DFT results

## Ba2MnZn2As2O2 (I4/mmm), (103) surface, ending in half a plane of MnO over Ba
DFT (r2SCAN) results
mean tensile surface stress (τ$_{11}$ + τ$_{22}$)/2: 1.0 N/m